Computed values

1. amorphous InGaZnO4 of low density (5.53 g/cm³), Zn atom (bonded to 4 O; 3.48 Å from the defect) at an O vacancy holding two H (charge 0; as two H on metals; the missing O was bonded to 2 In, 1 Ga and 1 Zn; nearest metals Ga at 1.7 Å, Zn at 2.1 Å, In at 2.5 Å, In at 2.8 Å and Ga at 2.9 Å): HSE06 on r²SCAN geometries (remark: such values missed their lab check; a learned potential made the glass) C_Q (e²qQ/h) of ⁶⁷Zn 24.2 MHz